the ordered K2.5Li0.5Sb (10-10) surface (space group R-3m) (8.6 Å slab) was studied in r2SCAN+D3(BJ), where its specific surface energy equals 0.46 J m⁻².